Calculated properties

| Formula | Symmetry | Theory | Result |
|---|---|---|---|
| NaIF6 | No. 148 | r2SCAN | per-atom electron population of the occupied I(5p) states 1.7; centre of gravity of the occupied I 5p states with respect to the top of the valence band -6.68 eV; per-atom electron population of the occupied F(2p) states 5.5; centre of gravity of the occupied F 2p states with respect to the top of the valence band -3.34 eV |
| YbBO3 | R-3c | r2SCAN | per-atom electron population of the occupied Yb(5d) states 1.1; centre of gravity of the occupied Yb 5d states with respect to the top of the valence band -3.61 eV; per-atom electron population of the occupied Yb(4f) states 13; centre of gravity of the occupied Yb 4f states with respect to the top of the valence band -1.44 eV; per-atom electron population of the occupied B(2p) states 1.0; centre of gravity of the occupied B 2p states with respect to the top of the valence band -4.74 eV |
| PaNaGeO5 | No. 15 | r2SCAN | per-atom electron population of the occupied Ge(4p) states 0.9; centre of gravity of the occupied Ge 4p states with respect to the top of the valence band -3.63 eV; per-atom electron population of the occupied O(2p) states 4.8; centre of gravity of the occupied O 2p states with respect to the top of the valence band -1.90 eV |
| SrAcAgTe3 | P21/m | r2SCAN+rVV10 | per-atom electron population of the occupied Ag(4d) states 9.9; centre of gravity of the occupied Ag 4d states with respect to the top of the valence band -3.95 eV; per-atom electron population of the occupied Ac(6d) states 1.9; per-atom electron population of the occupied Ac(5f) states 0.5; centre of gravity of the occupied Ac 5f states with respect to the top of the valence band -2.54 eV; per-atom electron population of the occupied Te(5s) states 1.7 |
| double perovskite ReCoBa2O6 | - | r2SCAN+U | per-atom electron population of the occupied Ba(5p) states 5.9; centre of gravity of the occupied Ba 5p states with respect to the top of the valence band -12.63 eV; per-atom electron population of the occupied Co(3d) states 7.2; centre of gravity of the occupied Co 3d states with respect to the top of the valence band -4.36 eV; per-atom electron population of the occupied Re(5d) states 4.0; centre of gravity of the occupied Re 5d states with respect to the top of the valence band -6.24 eV |
| NbAs | Cmcm | r2SCAN | per-atom electron population of the occupied Nb(4d) states 4.3; band center ε_4d − E_F of occupied Nb states -3.00 eV; per-atom electron population of the occupied As(4s) states 1.5; band center ε_4s − E_F of occupied As states -12.16 eV; per-atom electron population of the occupied As(4p) states 3.5; band center ε_4p − E_F of occupied As states -4.41 eV |
| PuCdLiO5 | No. 15 | r2SCAN+U | per-atom electron population of the occupied O(2p) states 4.6; centre of gravity of the occupied O 2p states with respect to the top of the valence band -2.19 eV |
| CrFeSr2AsO3 | No. 129 | r2SCAN | per-atom electron population of the occupied As(4p) states 4.3; centre of gravity of the occupied As 4p states with respect to the top of the valence band -3.37 eV; per-atom electron population of the occupied O(2p) states 5.2; centre of gravity of the occupied O 2p states with respect to the top of the valence band -4.02 eV |
| Ru2Ba3O7 | No. 139 | r2SCAN | per-atom electron population of the occupied Ba(5p) states 5.9; band center ε_5p − E_F of occupied Ba states -12.36 eV; per-atom electron population of the occupied Ru(4d) states 5.9; band center ε_4d − E_F of occupied Ru states -4.05 eV; per-atom electron population of the occupied O(2p) states 5.0; band center ε_2p − E_F of occupied O states -4.02 eV |
| TlAgCeBr6 | P-31c | r2SCAN+rVV10 | per-atom electron population of the occupied Tl(6s) states 1.9; centre of gravity of the occupied Tl 6s states with respect to the top of the valence band -3.69 eV; per-atom electron population of the occupied Tl(6p) states 0.8; per-atom electron population of the occupied Ag(4d) states 9.9; centre of gravity of the occupied Ag 4d states with respect to the top of the valence band -2.26 eV; per-atom electron population of the occupied Ce(5d) states 2.0 |
| C16H11N3 | No. 2 | r2SCAN+rVV10 | per-atom electron population of the occupied C(2p) states 2.8; centre of gravity of the occupied C 2p states with respect to the top of the valence band -4.66 eV; per-atom electron population of the occupied H(1s) states 0.7; centre of gravity of the occupied H 1s states with respect to the top of the valence band -5.78 eV; per-atom electron population of the occupied N(2p) states 3.3; centre of gravity of the occupied N 2p states with respect to the top of the valence band -3.89 eV |
| IrPrGe2 | No. 71 | r2SCAN | per-atom electron population of the occupied Pr(5d) states 2.2; band center ε_5d − E_F of occupied Pr states -2.69 eV; per-atom electron population of the occupied Ir(5d) states 8.0; band center ε_5d − E_F of occupied Ir states -2.87 eV; per-atom electron population of the occupied Ge(4s) states 1.4; band center ε_4s − E_F of occupied Ge states -8.74 eV |